## wurtzite ZnO (space group P63mc), Si on Zn's site next to a vacancy of O, net spin 1 μB at charge +3 and 0 μB at charge +2
r²SCAN results
remark: one charge is never the lowest (negative U); the pair isn't bound at some charges; from an extrapolated curve; such barriers missed their lab check, and real ones can be far lower
classical barrier for electron capture at charge state +3 (configuration-coordinate diagram): 0.02 eV

## diamond cubic Si, substitutional N neighboring substitutional Au, total magnetic moment 1 μB for q = +1 and 2 μB for q = 0
r²SCAN results
remark: the spin is unsure; the carrier changes its orbital on the way; from an extrapolated curve; such barriers missed their lab check, and real ones can be far lower
classical barrier for electron capture at charge state +1 (configuration-coordinate diagram): 1.22 eV
classical activation energy for hole capture at charge 0, from the CC diagram: 0.00 eV

## monoclinic ZrO2 (space group P21/c), Pb on the Zr site, total magnetic moment 0 μB for q = 0 and 1 μB for q = -1
HISS results
remark: one charge is never the lowest (negative U); the host also self-traps holes; such barriers missed their lab check, and real ones can be far lower
classical activation energy for hole capture at charge -1, from the CC diagram: 1.70 eV
Marcus barrier for hole capture in charge state -1: 1.33 eV

## 3C-SiC (space group F-43m), Cr on Si's site, net spin 1 μB at charge +1 and 2 μB at charge 0
r²SCAN results
remark: such barriers missed their lab check, and real ones can be far lower
classical barrier for electron capture at charge state +1 (configuration-coordinate diagram): 1.43 eV
activation barrier for capture of an electron at charge +1, Marcus model: 1.64 eV
classical activation energy for hole capture at charge 0, from the CC diagram: 0.04 eV
Marcus barrier for hole capture in charge state 0: 0.04 eV

## β-Si3N4 (space group P63/m), Ti on the Si site neighboring Mg on the Si site, total magnetic moment 1 μB for q = -1 and 0 μB for q = -2
HSE results
remark: from an extrapolated curve; such barriers missed their lab check, and real ones can be far lower
classical activation energy for hole capture at charge -2, from the CC diagram: 0.12 eV
Marcus barrier for hole capture in charge state -2: 0.07 eV

## monoclinic HfO2, H interstitial neighboring W on the Hf site, total magnetic moment 0 μB for q = +3 and 1 μB for q = +2
HISS results
remark: the pair isn't bound at some charges; the host also self-traps holes; such barriers missed their lab check, and real ones can be far lower
classical activation energy for hole capture at charge +2, from the CC diagram: 1.12 eV
Marcus barrier for hole capture in charge state +2: 0.95 eV

## α-Al2O3 (space group R-3c), Bi on Al's site, net spin 1 μB at charge +1 and 0 μB at charge 0
HISS results
remark: such barriers missed their lab check, and real ones can be far lower
classical activation energy for hole capture at charge 0, from the CC diagram: 1.09 eV
Marcus barrier for hole capture in charge state 0: 0.78 eV